Crystal, System, Functional, "Shortest hafnium–hydrogen distance, from the molecule to an inhibitor [angstrom]", Height of the precursor's Hf relative to the undisturbed layer's topmost non-H atom [angstrom], net Bader charge of the adsorbed molecule [e]
bare Ir(111), "HfCl4 adsorbed on a full inhibitor layer of butanethiol (bound by BuSH → C4H9S* + ½ H2; 5.7 per nm²), 1.59 nm² cell", r2SCAN+rVV10, 2.82, 2.9, 0.00